Computed values

compound & functional & energy relative to quartz [kJ/mol per T] \\
\hline
microporous SiO₂ (IZA code ATO) at 315 K under a pressure of 4 bar & PBE-D3(BJ) & 8.5 \\